Simulation summary

| formula | symmetry | method | calculated energy band gap [eV] |
|---|---|---|---|
| Y4Pd2Cu | R-3m, rhombohedral | DFT-r2SCAN | 0.00 |